ilmenite-type lithium metatantalate by r2SCAN -> strongest infrared line wavenumber 263 1/cm, highest infrared intensity among the vibrational modes 1686 km/mol, infrared intensity sum 4757 km/mol, highest polar longitudinal optical phonon frequency 803 1/cm
triclinic ScPSe₂S₂ in P-1, No. 2 by r²SCAN+rVV10 and r²SCAN -> strongest infrared line wavenumber 448 1/cm, highest infrared intensity among the vibrational modes 427 km/mol, infrared intensity sum 2003 km/mol, highest polar longitudinal optical phonon frequency 551 1/cm
orthorhombic Bi₂TiO₅ in Cmc2₁, No. 36 by r2SCAN -> strongest infrared line wavenumber 664 1/cm, highest infrared intensity among the vibrational modes 1397 km/mol, infrared intensity sum 10383 km/mol, highest polar longitudinal optical phonon frequency 872 1/cm
double perovskite strontium nickel tungstate in I4/m, No. 87 by r²SCAN+U and HSE06 -> strongest infrared line wavenumber 620 1/cm, highest infrared intensity among the vibrational modes 2818 km/mol, infrared intensity sum 9956 km/mol, highest polar longitudinal optical phonon frequency 768 1/cm
rhombohedral LiTi₂(PO₄)₃ (LTP) in R-3c, No. 167 by r2SCAN -> strongest infrared line wavenumber 993 1/cm, highest infrared intensity among the vibrational modes 4746 km/mol, infrared intensity sum 27646 km/mol, highest polar longitudinal optical phonon frequency 1254 1/cm
Sr3CaCu2O6 in Cm by r²SCAN and HSE06 -> strongest infrared line wavenumber 339 1/cm, highest infrared intensity among the vibrational modes 1000 km/mol, infrared intensity sum 6688 km/mol, highest polar longitudinal optical phonon frequency 639 1/cm
rhombohedral FeV₃(PO₄)₆ in R3, No. 146 by r²SCAN+U and HSE06 -> strongest infrared line wavenumber 886 1/cm, highest infrared intensity among the vibrational modes 11752 km/mol, infrared intensity sum 74029 km/mol, highest polar longitudinal optical phonon frequency 1255 1/cm
orthorhombic Ag₂SiTe₃ in Cmc2₁, No. 36 by r²SCAN+rVV10 and r²SCAN -> strongest infrared line wavenumber 272 1/cm, highest infrared intensity among the vibrational modes 311 km/mol, infrared intensity sum 998 km/mol, highest polar longitudinal optical phonon frequency 378 1/cm
trigonal BiPtSbO₆ in P-31c, No. 163 by r2SCAN -> strongest infrared line wavenumber 498 1/cm, highest infrared intensity among the vibrational modes 3265 km/mol, infrared intensity sum 7442 km/mol, highest polar longitudinal optical phonon frequency 656 1/cm
orthorhombic Cs₄Mg₃F₁₀ in Cmce, No. 64 by r2SCAN -> strongest infrared line wavenumber 473 1/cm, highest infrared intensity among the vibrational modes 732 km/mol, infrared intensity sum 3619 km/mol, highest polar longitudinal optical phonon frequency 544 1/cm
triclinic Bi₄Cu₃V₂O₁₄ in P-1, No. 2 by r²SCAN and HSE06 -> strongest infrared line wavenumber 813 1/cm, highest infrared intensity among the vibrational modes 3061 km/mol, infrared intensity sum 21070 km/mol, highest polar longitudinal optical phonon frequency 944 1/cm
β-strontium hafnium sulfide by r2SCAN -> strongest infrared line wavenumber 126 1/cm, highest infrared intensity among the vibrational modes 553 km/mol, infrared intensity sum 4311 km/mol, highest polar longitudinal optical phonon frequency 385 1/cm
hexagonal Ho₃CuSiS₇ in P6₃, No. 173 by r2SCAN -> strongest infrared line wavenumber 259 1/cm, highest infrared intensity among the vibrational modes 1172 km/mol, infrared intensity sum 4922 km/mol, highest polar longitudinal optical phonon frequency 574 1/cm
tetragonal Cu₂FeSiSe₄ in I-42m, No. 121 by r²SCAN and PBEsol+U -> strongest infrared line wavenumber 381 1/cm, highest infrared intensity among the vibrational modes 631 km/mol, infrared intensity sum 1254 km/mol, highest polar longitudinal optical phonon frequency 405 1/cm
monoclinic Bi₃SbTe₆ in P2₁/m, No. 11 by r²SCAN+rVV10 and r²SCAN -> strongest infrared line wavenumber 70 1/cm, highest infrared intensity among the vibrational modes 1547 km/mol, infrared intensity sum 3819 km/mol, highest polar longitudinal optical phonon frequency 166 1/cm
orthorhombic Ag₃AsSe₄ in Pmn2₁, No. 31 by r²SCAN+rVV10 and r²SCAN -> strongest infrared line wavenumber 260 1/cm, highest infrared intensity among the vibrational modes 218 km/mol, infrared intensity sum 700 km/mol, highest polar longitudinal optical phonon frequency 283 1/cm
orthorhombic MnAlSi in Pnma, No. 62 by r2SCAN -> strongest infrared line wavenumber 321 1/cm, highest infrared intensity among the vibrational modes 1207 km/mol, infrared intensity sum 4805 km/mol, highest polar longitudinal optical phonon frequency 520 1/cm
monoclinic GeVMoO₆ in Pc, No. 7 by r²SCAN+U and HSE06 -> strongest infrared line wavenumber 416 1/cm, highest infrared intensity among the vibrational modes 2972 km/mol, infrared intensity sum 12733 km/mol, highest polar longitudinal optical phonon frequency 791 1/cm
monoclinic V₆O₅F₁₉ in Cm, No. 8 by r²SCAN+U+rVV10 and HSE06 -> strongest infrared line wavenumber 728 1/cm, highest infrared intensity among the vibrational modes 4061 km/mol, infrared intensity sum 17280 km/mol, highest polar longitudinal optical phonon frequency 1086 1/cm
tetragonal AgAlGeSe₄ in I-4, No. 82 by r²SCAN+rVV10 and r²SCAN -> strongest infrared line wavenumber 352 1/cm, highest infrared intensity among the vibrational modes 641 km/mol, infrared intensity sum 1586 km/mol, highest polar longitudinal optical phonon frequency 374 1/cm
monoclinic NaLiNi(PO₄)F in P2₁/c, No. 14 by r²SCAN+U and HSE06 -> strongest infrared line wavenumber 999 1/cm, highest infrared intensity among the vibrational modes 699 km/mol, infrared intensity sum 4389 km/mol, highest polar longitudinal optical phonon frequency 1167 1/cm
tetragonal BeCdSi₂As₄ in I-4, No. 82 by r2SCAN -> strongest infrared line wavenumber 440 1/cm, highest infrared intensity among the vibrational modes 1003 km/mol, infrared intensity sum 2195 km/mol, highest polar longitudinal optical phonon frequency 478 1/cm
orthorhombic NaMnAsO₄ in Pnma, No. 62 by r²SCAN+U and HSE06 -> strongest infrared line wavenumber 754 1/cm, highest infrared intensity among the vibrational modes 542 km/mol, infrared intensity sum 3170 km/mol, highest polar longitudinal optical phonon frequency 894 1/cm
monoclinic MgMn₂Si₄O₁₂ in C2, No. 5 by r²SCAN+U and HSE06 -> strongest infrared line wavenumber 949 1/cm, highest infrared intensity among the vibrational modes 1811 km/mol, infrared intensity sum 17166 km/mol, highest polar longitudinal optical phonon frequency 1188 1/cm